At the r2SCAN meta-GGA level, LiZrS2 [R-3m] shows a crystallographic density Dx of 3.81 g/cm^3, a decomposition energy ΔEd (compound minus competing phases) of 16 meV per atom and a density of states at the Fermi level of 0.35 per eV per atom.